Calculated properties

GaMgY3Zn (space group #8) / r²SCAN / density: 4.928 g/cm³ / mean distance to the nearest neighbour: 3.045 Å / mean distance from Zn to its 14 nearest neighbours: 3.382 Å / mean distance from Mg to its 14 nearest neighbours: 3.317 Å
K2PtSb2 (space group Cmcm), (100) surface, 13.8 Å film / r²SCAN / electron affinity: 2.30 eV